Calculated properties

crystal  system  functional  remark  zero phonon line (electron capture at charge +2) [eV]  relaxation energy (electron capture at charge +2) [eV]  mean phonon energy (electron capture at charge +2) [meV]  classical barrier to nonradiative capture (electron capture at charge +2) [eV]  emission peak if radiative (electron capture at charge +2) [eV]  emission width at 300 K (electron capture at charge +2) [eV]
rutile germania  Ag at an interstitial site  HSE06  a lower state may be missing; this method missed its lab check on levels  2.13  1.27  67  0.15  0.86  0.74